Relaxed structures from a DFT study of V at the coincidence interface of Ru(0001) with β-Si3N4(0001)

They can include metastable forms and reference structures, such as a clean host or a free molecule. Learned potentials proposed many of the starting structures, and made any amorphous part.

A slab (N96Ru149Si72V), relaxed in r2SCAN with the first 67 atoms held:
318
Lattice="13.5215 0 0 -6.7608 11.71 0 0 0 35.77" pbc="T T F"
N 11.282 1.07 15.294
N 2.063 1.39 15.295
N 6.953 1.432 15.294
N 4.525 4.998 15.295
N 0.169 5.326 15.295
N 8.827 5.316 15.28
N -2.257 8.893 15.28
N 2.044 9.211 15.294
N 6.948 9.215 15.28
Si 5.221 1.648 15.429
Si -1.186 2.462 15.429
Si 9.543 3.704 15.356
Si -1.563 5.524 15.421
Si 5.563 6.399 15.421
Si 2.723 7.604 15.429
Si 5.194 9.401 15.356
Si -1.219 10.318 15.356
Si -4.003 11.5 15.421
N 4.496 0.027 15.486
N -2.228 3.9 15.486
N 4.488 7.787 15.486
N 9.013 0.001 16.692
Si 10.805 0.17 16.692
Si 7.971 1.469 16.692
N 8.974 2.833 16.679
N 2.252 3.904 16.69
Si 8.375 6.158 16.708
N -4.508 7.808 16.66
Si -2.761 8.08 16.708
Si 7.904 9.185 16.708
Si 1.502 10.075 16.692
N -0.181 10.261 16.679
N 4.724 10.329 16.679
Si 1.597 2.174 16.758
N -0.166 2.264 16.848
N 4.882 2.631 16.848
Si 4.079 4.202 16.758
Si 1.082 5.337 16.758
N 2.041 6.818 16.848
N -2.109 6.414 16.856
N 6.606 6.427 16.856
N -4.501 10.583 16.856
Ru -3.128 5.488 18.645
Ru 6.313 7.772 18.645
Ru -3.189 10.163 18.645
Ru 2.24 0.791 18.666
Ru -0.457 0.888 18.69
Ru 6.22 3.066 18.69
Ru 9.002 3.11 18.708
Ru 4.955 5.45 18.666
Ru 7.588 5.405 18.734
Ru -0.438 5.472 18.666
Ru -1.716 7.775 18.734
Ru 0.995 7.76 18.69
Ru -0.434 10.147 18.708
Ru -5.877 10.243 18.734
Ru 4.95 10.166 18.708
Ru 4.944 0.763 18.763
Ru 3.578 3.05 18.85
Ru -1.814 3.144 18.763
Ru 0.849 3.183 18.85
Ru 2.329 5.48 18.85
Ru -4.508 7.808 18.815
Ru 3.627 7.806 18.763
Ru 7.614 0.785 18.866
Ru 10.392 0.82 18.866
Ru 2.272 10.108 18.866
N 4.504 0.002 6.499
N -2.253 3.906 6.499
N 4.506 7.806 6.499
N 11.256 1.064 6.699
N 2.05 1.436 6.705
N 6.972 1.413 6.699
N 4.492 4.963 6.705
N 0.216 5.314 6.705
N 8.81 5.338 6.693
N -2.267 8.867 6.693
N 2.051 9.237 6.699
N 6.976 9.219 6.693
Si 2.809 0.046 6.944
Si 5.39 1.45 6.945
Si 12.08 2.415 6.944
Si 9.57 3.948 6.933
Si -1.367 5.352 6.944
Si 5.316 6.315 6.944
Si 2.81 7.849 6.944
Si 5.392 9.256 6.933
Si -1.444 10.22 6.933
Si 10.762 0.187 8.048
Si 7.978 1.423 8.048
Si 8.298 6.202 8.044
Si -2.76 7.992 8.044
Si 7.98 9.23 8.044
Si 1.539 10.103 8.048
N 9.013 0.001 8.075
Si 1.538 2.298 8.057
N 9.059 2.851 8.139
N 2.252 3.905 8.086
Si 4.001 4.089 8.057
Si 1.219 5.326 8.057
N -4.508 7.808 8.069
N 4.697 10.246 8.139
N -0.239 10.326 8.139
N 4.696 2.439 8.154
N -0.238 2.521 8.153
N -2.063 6.343 8.15
N 6.522 6.423 8.15
N 2.3 6.753 8.154
N -4.462 10.658 8.15
N 4.505 0.001 9.552
N 11.294 1.003 9.568
N 1.978 1.429 9.575
N 7.005 1.475 9.568
Si 5.248 1.623 9.622
Si -1.221 2.451 9.622
Si 9.491 3.737 9.605
N -2.255 3.905 9.552
N 4.534 4.905 9.575
N 8.739 5.333 9.562
N 0.246 5.38 9.575
Si -1.512 5.526 9.62
Si 5.539 6.354 9.62
Si 2.731 7.639 9.622
N 4.507 7.807 9.552
N -2.228 8.808 9.562
N 1.98 9.235 9.568
N 7.007 9.283 9.562
Si 5.249 9.43 9.605
Si -1.222 10.257 9.605
Si -4.031 11.544 9.62
N 9.013 0.001 11.018
Si 10.769 0.186 11.004
Si 7.976 1.429 11.004
Si 1.534 2.293 11.013
N -0.229 2.47 11.049
N 4.736 2.473 11.049
N 9.012 2.868 11.026
N 2.252 3.905 11.024
Si 4.007 4.088 11.013
Si 1.216 5.333 11.013
Si 8.294 6.198 10.998
N -2.024 6.376 11.046
N 6.531 6.372 11.046
N 2.251 6.771 11.049
N -4.508 7.808 11.004
Si -2.754 7.99 10.998
Si 7.979 9.236 10.998
Si 1.534 10.099 11.004
N -0.229 10.276 11.026
N 4.736 10.279 11.026
N -4.511 10.675 11.046
N 11.289 1.031 12.449
N 6.984 1.457 12.449
N 8.771 5.327 12.44
N -2.239 8.838 12.44
N 2.007 9.226 12.449
N 6.986 9.258 12.44
N 4.503 0.003 12.496
N 2.009 1.422 12.458
Si 5.223 1.619 12.5
Si -1.212 2.475 12.5
Si 9.512 3.72 12.466
N -2.252 3.906 12.496
N 4.524 4.935 12.458
N 0.224 5.357 12.458
Si -1.535 5.52 12.496
Si 5.546 6.377 12.496
Si 2.747 7.62 12.5
N 4.506 7.804 12.496
Si 5.224 9.419 12.466
Si -1.218 10.284 12.466
Si -4.014 11.527 12.496
N 9.013 0.001 13.916
Si 10.776 0.182 13.882
Si 7.975 1.437 13.882
Si 1.538 2.287 13.895
N -0.219 2.464 13.943
N 4.735 2.485 13.943
N 9.019 2.868 13.893
N 2.252 3.905 13.922
Si 4.011 4.094 13.894
Si 1.209 5.333 13.895
Si 8.296 6.196 13.872
N -2.031 6.381 13.939
N 6.539 6.376 13.939
N 2.241 6.765 13.943
N -4.508 7.808 13.895
Si -2.753 7.993 13.872
Si 7.975 9.235 13.872
Si 1.528 10.094 13.882
N -0.233 10.283 13.893
N 4.732 10.273 13.893
N -4.511 10.667 13.939
Ru 0.914 1.539 20.807
Ru 3.59 1.502 20.829
Ru 6.285 1.565 20.815
Ru 11.733 1.576 20.816
Ru -0.495 3.942 20.829
Ru 4.968 3.925 20.807
Ru 7.649 3.886 20.796
Ru 10.34 3.918 20.771
Ru 0.874 6.242 20.806
Ru 9.006 6.203 20.799
Ru 3.66 6.261 20.828
Ru -3.116 8.603 20.792
Ru -0.434 8.584 20.795
Ru 2.259 8.563 20.817
Ru 4.985 8.6 20.769
Ru 7.627 8.611 20.792
Ru -1.806 10.896 20.767
Ru 6.303 10.945 20.794
Ru 8.991 1.579 20.888
Ru 2.252 3.901 20.854
Ru -1.829 6.236 20.871
Ru 6.313 6.272 20.872
Ru -4.489 10.912 20.87
Ru 0.894 10.898 20.888
Ru 3.634 10.936 20.889
Ru 2.248 0.773 22.944
Ru 0.882 3.119 22.949
Ru 3.618 3.112 22.948
Ru -0.454 5.471 22.943
Ru 2.256 5.483 22.946
Ru 4.962 5.465 22.943
Ru 7.664 5.461 22.938
Ru 10.347 5.46 22.943
Ru -1.801 7.811 22.942
Ru 6.311 7.825 22.948
Ru -3.143 10.143 22.946
Ru 7.655 10.153 22.94
Ru 4.962 0.764 22.964
Ru 7.645 0.776 22.959
Ru 10.368 0.796 22.959
Ru 13.065 0.784 22.953
Ru 6.305 3.117 22.953
Ru 9.012 3.144 22.955
Ru 11.703 3.127 22.963
Ru -4.509 7.807 22.956
Ru 0.906 7.81 22.954
Ru 3.616 7.82 22.966
Ru -0.47 10.138 22.955
Ru 2.265 10.141 22.959
Ru 4.975 10.141 22.956
Ru 0.902 1.561 25.109
Ru 3.602 1.559 25.108
Ru 6.306 1.562 25.114
Ru 9.011 1.562 25.117
Ru 11.722 1.559 25.115
Ru -0.453 3.905 25.109
Ru 2.252 3.903 25.087
Ru 4.956 3.905 25.111
Ru 7.665 3.901 25.097
Ru 10.356 3.902 25.102
Ru 0.899 6.24 25.112
Ru 3.605 6.241 25.11
Ru 9.011 6.244 25.106
Ru -1.808 6.25 25.106
Ru 6.311 6.253 25.105
Ru -3.15 8.581 25.09
Ru -0.455 8.582 25.11
Ru 2.25 8.58 25.117
Ru 4.963 8.586 25.116
Ru 7.656 8.585 25.09
Ru -4.507 10.921 25.116
Ru -1.805 10.923 25.113
Ru 0.901 10.924 25.118
Ru 3.604 10.927 25.118
Ru 6.311 10.928 25.109
Ru -0.45 0.778 27.245
Ru 2.252 0.778 27.232
Ru 4.955 0.776 27.247
Ru 7.662 0.778 27.242
Ru 10.364 0.778 27.243
Ru 0.899 3.12 27.236
Ru 3.605 3.119 27.236
Ru 6.307 3.12 27.248
Ru 9.011 3.121 27.249
Ru -0.453 5.46 27.236
Ru 2.253 5.462 27.238
Ru 4.957 5.461 27.236
Ru 7.672 5.466 27.248
Ru -3.156 10.142 27.242
Ru -0.453 10.141 27.244
Ru 2.252 10.144 27.246
Ru 4.959 10.145 27.244
Ru 7.661 10.143 27.241
Ru 11.717 3.12 27.251
Ru 10.352 5.467 27.25
Ru -1.809 7.804 27.25
Ru 0.897 7.8 27.252
Ru 3.608 7.802 27.254
Ru 6.313 7.805 27.253
Ru 9.013 7.789 27.264
V 9.012 6.247 29.215
Ru 0.901 1.563 29.285
Ru 3.602 1.558 29.284
Ru 6.309 1.559 29.289
Ru 9.012 1.559 29.297
Ru 11.719 1.557 29.289
Ru -0.453 3.896 29.284
Ru 2.253 3.898 29.276
Ru 4.955 3.895 29.283
Ru 7.656 3.888 29.287
Ru 10.37 3.889 29.288
Ru -1.792 6.241 29.293
Ru 0.901 6.239 29.289
Ru 3.607 6.241 29.29
Ru 6.294 6.242 29.294
Ru -3.15 8.595 29.291
Ru -0.456 8.584 29.297
Ru 2.25 8.585 29.29
Ru 4.961 8.584 29.298
Ru 7.655 8.595 29.291
Ru -4.509 10.928 29.289
Ru -1.806 10.924 29.289
Ru 0.903 10.924 29.289
Ru 3.6 10.924 29.289
Ru 6.311 10.924 29.289

A slab (N96Ru150Si72V, net moment 1 μB), relaxed in r2SCAN with the first 67 atoms held:
319
Lattice="13.5215 0 0 -6.7608 11.71 0 0 0 35.77" pbc="T T F"
N 11.282 1.07 15.294
N 2.063 1.39 15.295
N 6.953 1.432 15.294
N 4.525 4.998 15.295
N 0.169 5.326 15.295
N 8.827 5.316 15.28
N -2.257 8.893 15.28
N 2.044 9.211 15.294
N 6.948 9.215 15.28
Si 5.221 1.648 15.429
Si -1.186 2.462 15.429
Si 9.543 3.704 15.356
Si -1.563 5.524 15.421
Si 5.563 6.399 15.421
Si 2.723 7.604 15.429
Si 5.194 9.401 15.356
Si -1.219 10.318 15.356
Si -4.003 11.5 15.421
N 4.496 0.027 15.486
N -2.228 3.9 15.486
N 4.488 7.787 15.486
N 9.013 0.001 16.692
Si 10.805 0.17 16.692
Si 7.971 1.469 16.692
N 8.974 2.833 16.679
N 2.252 3.904 16.69
Si 8.375 6.158 16.708
N -4.508 7.808 16.66
Si -2.761 8.08 16.708
Si 7.904 9.185 16.708
Si 1.502 10.075 16.692
N -0.181 10.261 16.679
N 4.724 10.329 16.679
Si 1.597 2.174 16.758
N -0.166 2.264 16.848
N 4.882 2.631 16.848
Si 4.079 4.202 16.758
Si 1.082 5.337 16.758
N 2.041 6.818 16.848
N -2.109 6.414 16.856
N 6.606 6.427 16.856
N -4.501 10.583 16.856
Ru -3.128 5.488 18.645
Ru 6.313 7.772 18.645
Ru -3.189 10.163 18.645
Ru 2.24 0.791 18.666
Ru -0.457 0.888 18.69
Ru 6.22 3.066 18.69
Ru 9.002 3.11 18.708
Ru 4.955 5.45 18.666
Ru 7.588 5.405 18.734
Ru -0.438 5.472 18.666
Ru -1.716 7.775 18.734
Ru 0.995 7.76 18.69
Ru -0.434 10.147 18.708
Ru -5.877 10.243 18.734
Ru 4.95 10.166 18.708
Ru 4.944 0.763 18.763
Ru 3.578 3.05 18.85
Ru -1.814 3.144 18.763
Ru 0.849 3.183 18.85
Ru 2.329 5.48 18.85
Ru -4.508 7.808 18.815
Ru 3.627 7.806 18.763
Ru 7.614 0.785 18.866
Ru 10.392 0.82 18.866
Ru 2.272 10.108 18.866
N 11.239 3.845 6.526
N 4.311 7.642 6.456
V 5.849 10.941 6.487
N -2.242 11.705 6.507
Si 4.133 9.368 6.612
N 1.987 1.352 6.736
N 6.971 1.415 6.693
Si -1.141 2.41 6.686
N 4.536 4.876 6.711
N 8.779 5.308 6.69
Si 2.527 7.435 6.67
N -2.261 8.863 6.682
N 11.546 0.913 6.785
N 0.17 5.22 6.75
N 2.38 9.195 6.824
N 7.057 9.766 6.751
Si 9.576 3.939 6.943
Si 5.235 6.308 6.929
Si -1.429 10.209 6.922
Si 2.833 0.015 6.985
Si 5.39 1.451 6.952
Si -1.417 5.283 6.959
N 9.014 0.03 8.047
Si 8.258 6.196 8.016
N 8.989 7.815 8.011
Si -2.764 7.974 8.025
Si 7.958 1.447 8.052
Si 1.532 2.264 8.092
N 9.074 2.825 8.142
N 2.255 3.858 8.104
Si 3.999 4.065 8.064
Si 1.17 5.245 8.105
N -2.083 6.332 8.149
N 6.489 6.475 8.106
Si 8.029 9.278 8.081
Si 1.604 10.11 8.084
N -0.182 10.267 8.101
N 4.678 10.314 8.121
Si 10.735 0.275 8.151
N 4.686 2.406 8.172
N -0.214 2.506 8.189
N 2.158 6.709 8.194
N -4.356 10.632 8.219
N 8.71 5.331 9.543
N 4.481 7.809 9.514
N -2.217 8.79 9.546
N 7.005 9.288 9.537
Si 5.244 9.417 9.541
N 11.27 1.06 9.608
N 2.01 1.405 9.606
N 7.013 1.473 9.571
Si 5.258 1.611 9.636
Si -1.208 2.491 9.604
Si 9.486 3.74 9.604
N 11.25 3.919 9.561
N 4.533 4.905 9.572
N 0.209 5.324 9.615
Si -1.532 5.523 9.63
Si 5.526 6.371 9.592
Si 2.709 7.617 9.578
N 2.001 9.245 9.571
Si -1.19 10.222 9.595
N -2.204 11.689 9.567
Si -3.978 11.538 9.665
N 9.02 -0.001 11.012
Si 10.779 0.182 11.022
Si 7.983 1.431 11.01
Si 1.534 2.289 11.024
N 9.005 2.873 11.027
N 2.254 3.902 11.033
Si 4.008 4.09 11.012
Si 1.209 5.329 11.025
Si 8.28 6.198 10.983
N 6.52 6.386 11.026
N 2.237 6.775 11.04
N 9.008 7.809 10.979
Si -2.756 7.987 10.993
Si 7.975 9.236 10.993
Si 1.546 10.094 11.014
N -0.216 10.255 11.023
N 4.75 10.276 10.994
N -0.228 2.469 11.053
N 4.741 2.47 11.052
N -2.034 6.378 11.054
N -4.497 10.663 11.066
N 6.986 1.45 12.449
N 8.762 5.33 12.43
N -2.241 8.838 12.435
N 6.985 9.258 12.432
Si 5.221 9.419 12.447
N 4.506 0.001 12.498
N 11.293 1.027 12.459
N 2.01 1.418 12.469
Si 5.225 1.618 12.504
Si -1.209 2.476 12.499
Si 9.51 3.725 12.465
N -2.254 3.906 12.5
N 4.527 4.935 12.456
N 0.221 5.359 12.47
Si -1.537 5.52 12.5
Si 5.544 6.38 12.485
Si 2.746 7.614 12.489
N 4.504 7.804 12.484
N 2.016 9.226 12.453
Si -1.216 10.28 12.463
Si -4.013 11.524 12.511
N 9.014 0 13.916
Si 10.779 0.177 13.886
Si 7.977 1.437 13.883
Si 1.536 2.289 13.899
N -0.219 2.466 13.945
N 4.738 2.485 13.943
N 9.017 2.87 13.892
N 2.254 3.906 13.926
Si 4.012 4.096 13.893
Si 1.211 5.335 13.898
Si 8.293 6.195 13.868
N -2.034 6.382 13.942
N 6.537 6.378 13.934
N 2.243 6.766 13.941
N 9.012 7.808 13.887
Si -2.754 7.993 13.871
Si 7.972 9.233 13.87
Si 1.529 10.093 13.883
N -0.232 10.28 13.891
N 4.734 10.269 13.886
N -4.512 10.663 13.947
Ru 0.914 1.538 20.808
Ru 3.591 1.502 20.829
Ru 6.286 1.565 20.815
Ru 11.734 1.575 20.816
Ru -0.495 3.942 20.829
Ru 4.968 3.925 20.808
Ru 7.649 3.887 20.795
Ru 10.34 3.919 20.769
Ru 0.873 6.241 20.806
Ru 9.008 6.202 20.791
Ru 3.661 6.26 20.828
Ru -3.117 8.603 20.791
Ru -0.434 8.584 20.795
Ru 2.259 8.562 20.817
Ru 4.985 8.6 20.769
Ru 7.627 8.61 20.791
Ru -1.806 10.896 20.767
Ru 6.304 10.945 20.794
Ru 8.991 1.58 20.888
Ru 2.252 3.901 20.854
Ru -1.828 6.234 20.871
Ru 6.312 6.27 20.871
Ru -4.489 10.912 20.87
Ru 0.894 10.897 20.888
Ru 3.634 10.936 20.889
Ru 2.248 0.773 22.945
Ru 0.883 3.117 22.949
Ru 3.618 3.11 22.948
Ru -0.456 5.471 22.944
Ru 2.256 5.482 22.948
Ru 4.964 5.465 22.944
Ru 7.665 5.461 22.939
Ru 10.348 5.459 22.947
Ru -1.802 7.811 22.94
Ru 6.312 7.824 22.947
Ru -3.144 10.139 22.947
Ru 7.656 10.149 22.94
Ru 4.962 0.764 22.965
Ru 7.645 0.776 22.958
Ru 10.369 0.795 22.958
Ru 13.066 0.784 22.954
Ru 6.306 3.117 22.953
Ru 9.012 3.144 22.954
Ru 11.701 3.127 22.964
Ru 0.906 7.808 22.953
Ru 3.616 7.818 22.965
Ru 9.013 7.806 22.959
Ru -0.471 10.137 22.954
Ru 2.265 10.14 22.957
Ru 4.976 10.14 22.955
Ru 0.903 1.56 25.111
Ru 3.602 1.559 25.109
Ru 6.306 1.562 25.115
Ru 9.012 1.56 25.114
Ru 11.722 1.559 25.116
Ru -0.45 3.903 25.109
Ru 2.253 3.901 25.088
Ru 4.954 3.902 25.111
Ru 7.659 3.903 25.107
Ru 10.362 3.905 25.112
Ru -1.807 6.243 25.115
Ru 0.899 6.239 25.111
Ru 3.606 6.24 25.11
Ru 6.31 6.245 25.114
Ru 9.011 6.242 25.103
Ru -3.154 8.583 25.102
Ru -0.453 8.582 25.107
Ru 2.251 8.579 25.114
Ru 4.961 8.587 25.113
Ru 7.662 8.587 25.102
Ru -4.507 10.923 25.116
Ru -1.806 10.921 25.113
Ru 0.901 10.924 25.115
Ru 3.605 10.927 25.116
Ru 6.312 10.927 25.109
Ru -0.449 0.777 27.248
Ru 2.253 0.777 27.237
Ru 4.956 0.775 27.25
Ru 7.661 0.776 27.24
Ru 10.365 0.776 27.241
Ru 0.9 3.119 27.241
Ru 3.604 3.117 27.241
Ru 6.307 3.12 27.248
Ru 9.011 3.12 27.241
Ru -0.452 5.46 27.237
Ru 2.253 5.46 27.24
Ru 4.957 5.46 27.236
Ru 7.662 5.462 27.239
Ru 10.363 5.463 27.242
Ru -1.806 7.803 27.24
Ru 0.898 7.8 27.249
Ru 6.311 7.804 27.242
Ru -3.157 10.141 27.242
Ru -0.452 10.142 27.241
Ru 2.252 10.144 27.242
Ru 4.958 10.146 27.241
Ru 7.662 10.142 27.24
Ru 11.717 3.12 27.251
Ru 3.607 7.802 27.251
Ru 9.013 7.802 27.253
Ru 0.9 1.56 29.289
Ru 3.605 1.555 29.288
Ru 6.31 1.559 29.288
Ru 9.013 1.556 29.288
Ru 11.719 1.555 29.288
Ru -0.452 3.898 29.288
Ru 2.253 3.898 29.281
Ru 4.954 3.896 29.288
Ru 7.662 3.899 29.287
Ru 10.364 3.901 29.288
Ru -1.803 6.24 29.293
Ru 0.904 6.239 29.288
Ru 3.605 6.241 29.288
Ru 6.308 6.24 29.293
Ru 9.013 6.24 29.29
Ru -3.156 8.582 29.29
Ru -0.454 8.583 29.288
Ru 2.25 8.58 29.288
Ru 4.96 8.584 29.288
Ru 7.661 8.582 29.29
Ru -4.509 10.926 29.294
Ru -1.805 10.922 29.288
Ru 0.901 10.925 29.288
Ru 3.603 10.926 29.289
Ru 6.31 10.922 29.287

A slab (N96Ru150Si72V, net moment 1 μB), relaxed in r2SCAN with the first 67 atoms held:
319
Lattice="13.5215 0 0 -6.7608 11.71 0 0 0 35.77" pbc="T T F"
N 11.282 1.07 15.294
N 2.063 1.39 15.295
N 6.953 1.432 15.294
N 4.525 4.998 15.295
N 0.169 5.326 15.295
N 8.827 5.316 15.28
N -2.257 8.893 15.28
N 2.044 9.211 15.294
N 6.948 9.215 15.28
Si 5.221 1.648 15.429
Si -1.186 2.462 15.429
Si 9.543 3.704 15.356
Si -1.563 5.524 15.421
Si 5.563 6.399 15.421
Si 2.723 7.604 15.429
Si 5.194 9.401 15.356
Si -1.219 10.318 15.356
Si -4.003 11.5 15.421
N 4.496 0.027 15.486
N -2.228 3.9 15.486
N 4.488 7.787 15.486
N 9.013 0.001 16.692
Si 10.805 0.17 16.692
Si 7.971 1.469 16.692
N 8.974 2.833 16.679
N 2.252 3.904 16.69
Si 8.375 6.158 16.708
N -4.508 7.808 16.66
Si -2.761 8.08 16.708
Si 7.904 9.185 16.708
Si 1.502 10.075 16.692
N -0.181 10.261 16.679
N 4.724 10.329 16.679
Si 1.597 2.174 16.758
N -0.166 2.264 16.848
N 4.882 2.631 16.848
Si 4.079 4.202 16.758
Si 1.082 5.337 16.758
N 2.041 6.818 16.848
N -2.109 6.414 16.856
N 6.606 6.427 16.856
N -4.501 10.583 16.856
Ru -3.128 5.488 18.645
Ru 6.313 7.772 18.645
Ru -3.189 10.163 18.645
Ru 2.24 0.791 18.666
Ru -0.457 0.888 18.69
Ru 6.22 3.066 18.69
Ru 9.002 3.11 18.708
Ru 4.955 5.45 18.666
Ru 7.588 5.405 18.734
Ru -0.438 5.472 18.666
Ru -1.716 7.775 18.734
Ru 0.995 7.76 18.69
Ru -0.434 10.147 18.708
Ru -5.877 10.243 18.734
Ru 4.95 10.166 18.708
Ru 4.944 0.763 18.763
Ru 3.578 3.05 18.85
Ru -1.814 3.144 18.763
Ru 0.849 3.183 18.85
Ru 2.329 5.48 18.85
Ru -4.508 7.808 18.815
Ru 3.627 7.806 18.763
Ru 7.614 0.785 18.866
Ru 10.392 0.82 18.866
Ru 2.272 10.108 18.866
V -6.519 11.479 6.168
N 4.447 0.026 6.507
N 11.257 3.876 6.513
N 4.53 7.805 6.516
N 11.64 0.914 6.728
N 6.943 1.435 6.707
N 4.507 4.952 6.71
N 0.198 5.283 6.695
N 8.799 5.34 6.684
N -2.254 8.881 6.69
N 2.075 9.225 6.692
Si 5.228 9.463 6.711
Si -4.127 11.509 6.691
N 1.643 1.199 6.787
N 6.932 9.595 6.77
Si 9.556 3.955 6.937
Si -1.382 5.35 6.947
Si 2.838 7.836 6.939
Si -1.474 10.264 6.928
Si 5.356 1.421 6.962
Si -1.388 2.445 6.998
Si 5.298 6.325 6.961
N 9.049 0.028 8.014
Si 7.969 1.424 8.036
N 2.249 3.869 8.041
Si 1.215 5.309 8.043
Si 8.285 6.207 8.039
N 8.989 7.816 8.027
Si -2.768 8.014 8.03
Si 1.554 10.111 8.023
Si 10.812 0.163 8.069
Si 1.501 2.276 8.104
N 9.089 2.835 8.129
Si 4.002 4.079 8.054
N -2.079 6.347 8.143
N 6.521 6.452 8.147
N 2.293 6.738 8.141
Si 7.995 9.265 8.1
N -0.231 10.347 8.12
N 4.654 2.421 8.158
N -0.244 2.617 8.233
N 4.647 10.228 8.181
N -4.415 10.618 8.208
N 11.3 1.023 9.571
N 1.989 1.422 9.586
N 7.01 1.484 9.56
Si 5.244 1.617 9.624
Si 9.487 3.743 9.609
N 11.253 3.925 9.573
N 4.533 4.899 9.57
N 8.727 5.333 9.552
N 0.245 5.383 9.567
Si -1.513 5.541 9.62
Si 5.531 6.358 9.621
Si 2.717 7.635 9.613
N 4.488 7.791 9.56
N -2.22 8.804 9.554
N 1.973 9.238 9.553
N 6.988 9.264 9.569
Si 5.227 9.41 9.589
Si -1.208 10.257 9.596
Si -4.004 11.531 9.605
N -2.232 11.708 9.569
Si -1.233 2.485 9.669
N 9.015 0.002 11.001
Si 10.772 0.18 11.004
Si 7.976 1.43 11
Si 1.54 2.291 11.022
N 4.738 2.473 11.05
N 9.01 2.87 11.024
N 2.252 3.906 11.014
Si 4.009 4.086 11.011
Si 1.213 5.335 11.01
Si 8.289 6.202 10.994
N -2.022 6.383 11.047
N 6.527 6.37 11.044
N 2.24 6.774 11.046
N -4.509 7.811 10.991
Si -2.754 7.996 10.993
Si 7.977 9.244 11.001
Si 1.535 10.096 10.996
N -0.224 10.271 11.024
N 4.736 10.275 11.025
N -0.226 2.477 11.074
N -4.508 10.679 11.051
N 6.985 1.455 12.446
N 8.77 5.33 12.435
N -2.239 8.841 12.438
N 2.009 9.227 12.445
N 6.986 9.258 12.442
N 4.505 0.003 12.501
N 11.288 1.03 12.45
N 2.013 1.423 12.464
Si 5.223 1.618 12.5
Si -1.213 2.475 12.516
Si 9.511 3.722 12.467
N -2.253 3.907 12.501
N 4.522 4.936 12.456
N 0.222 5.356 12.456
Si -1.536 5.522 12.497
Si 5.544 6.378 12.496
Si 2.746 7.621 12.497
N 4.505 7.804 12.498
Si 5.223 9.42 12.464
Si -1.216 10.285 12.463
Si -4.013 11.524 12.496
N 9.013 0 13.912
Si 10.775 0.179 13.883
Si 7.975 1.436 13.88
Si 1.54 2.288 13.898
N 4.737 2.486 13.943
N 9.017 2.869 13.893
N 2.252 3.906 13.921
Si 4.011 4.095 13.894
Si 1.209 5.334 13.893
Si 8.296 6.197 13.871
N -2.031 6.382 13.939
N 6.539 6.375 13.938
N 2.24 6.766 13.941
N -4.508 7.808 13.892
Si -2.753 7.995 13.87
Si 7.976 9.236 13.873
Si 1.528 10.093 13.879
N -0.232 10.281 13.892
N 4.732 10.272 13.894
N -4.511 10.667 13.942
N -0.217 2.464 13.95
Ru 0.914 1.538 20.807
Ru 3.59 1.502 20.829
Ru 6.286 1.565 20.815
Ru 11.734 1.575 20.816
Ru -0.495 3.942 20.829
Ru 4.968 3.925 20.808
Ru 7.649 3.887 20.795
Ru 10.34 3.92 20.769
Ru 0.873 6.242 20.806
Ru 9.008 6.202 20.791
Ru 3.66 6.261 20.828
Ru -3.118 8.603 20.791
Ru -0.434 8.584 20.795
Ru 2.259 8.562 20.817
Ru 4.985 8.6 20.769
Ru 7.627 8.61 20.791
Ru -1.807 10.896 20.767
Ru 6.304 10.945 20.794
Ru 8.99 1.58 20.888
Ru 2.252 3.901 20.854
Ru -1.828 6.235 20.871
Ru 6.312 6.271 20.871
Ru -4.489 10.912 20.87
Ru 0.894 10.898 20.888
Ru 3.634 10.936 20.889
Ru 2.248 0.773 22.945
Ru 0.883 3.118 22.949
Ru 3.617 3.111 22.948
Ru -0.456 5.471 22.944
Ru 2.256 5.482 22.948
Ru 4.964 5.465 22.944
Ru 7.664 5.461 22.939
Ru 10.348 5.46 22.947
Ru -1.802 7.811 22.94
Ru 6.311 7.824 22.947
Ru -3.144 10.14 22.947
Ru 7.656 10.149 22.94
Ru 4.962 0.764 22.965
Ru 7.645 0.776 22.958
Ru 10.369 0.796 22.958
Ru 13.065 0.784 22.954
Ru 6.306 3.118 22.953
Ru 9.012 3.144 22.954
Ru 11.701 3.128 22.964
Ru 0.906 7.809 22.953
Ru 3.616 7.819 22.965
Ru 9.013 7.807 22.959
Ru -0.471 10.138 22.954
Ru 2.265 10.14 22.957
Ru 4.976 10.14 22.955
Ru 0.903 1.561 25.111
Ru 3.601 1.559 25.109
Ru 6.306 1.562 25.115
Ru 9.011 1.56 25.114
Ru 11.722 1.56 25.115
Ru -0.451 3.903 25.109
Ru 2.252 3.901 25.088
Ru 4.954 3.903 25.111
Ru 7.659 3.904 25.107
Ru 10.361 3.905 25.112
Ru -1.807 6.244 25.115
Ru 0.899 6.24 25.111
Ru 3.606 6.24 25.11
Ru 6.31 6.246 25.114
Ru 9.01 6.242 25.103
Ru -3.155 8.584 25.102
Ru -0.453 8.583 25.107
Ru 2.251 8.579 25.114
Ru 4.961 8.587 25.113
Ru 7.661 8.587 25.102
Ru -4.507 10.924 25.116
Ru -1.806 10.922 25.113
Ru 0.901 10.925 25.115
Ru 3.605 10.928 25.116
Ru 6.311 10.928 25.109
Ru -0.449 0.778 27.248
Ru 2.252 0.778 27.237
Ru 4.955 0.776 27.25
Ru 7.661 0.777 27.24
Ru 10.365 0.777 27.241
Ru 0.9 3.12 27.241
Ru 3.604 3.118 27.241
Ru 6.307 3.121 27.248
Ru 9.011 3.121 27.241
Ru -0.453 5.46 27.237
Ru 2.253 5.461 27.24
Ru 4.956 5.461 27.236
Ru 7.662 5.463 27.239
Ru 10.362 5.463 27.242
Ru -1.807 7.804 27.24
Ru 0.898 7.801 27.249
Ru 6.311 7.804 27.242
Ru -3.157 10.142 27.242
Ru -0.452 10.143 27.241
Ru 2.252 10.145 27.242
Ru 4.958 10.146 27.241
Ru 7.661 10.143 27.24
Ru 11.717 3.121 27.251
Ru 3.606 7.803 27.251
Ru 9.013 7.803 27.253
Ru 0.899 1.561 29.289
Ru 3.605 1.556 29.288
Ru 6.309 1.559 29.288
Ru 9.012 1.557 29.288
Ru 11.719 1.556 29.288
Ru -0.453 3.899 29.288
Ru 2.253 3.899 29.281
Ru 4.953 3.897 29.288
Ru 7.662 3.9 29.287
Ru 10.363 3.901 29.288
Ru -1.803 6.241 29.293
Ru 0.903 6.24 29.288
Ru 3.604 6.242 29.288
Ru 6.307 6.241 29.293
Ru 9.012 6.241 29.29
Ru -3.156 8.583 29.29
Ru -0.454 8.584 29.288
Ru 2.25 8.581 29.288
Ru 4.96 8.584 29.288
Ru 7.66 8.583 29.29
Ru -4.509 10.927 29.294
Ru -1.806 10.923 29.288
Ru 0.901 10.926 29.288
Ru 3.603 10.927 29.289
Ru 6.31 10.923 29.287
